rutile (TiO2), molybdenum substituting for titanium (MoTi), charge +1, spin 1/2, about Cs symmetry, nucleus: Ti with 6 O at 1.94 to 2.01 Å, 3.6 Å from the atom with the most spin, mean of 2 alike / hybrid DFT (HSE06) (remark: not checked against measurements; its structure isn't quite that of the measured centre) / quadrupole coupling eQVzz/h of ⁴⁷Ti: -18.7 MHz / field-gradient asymmetry η: 0.36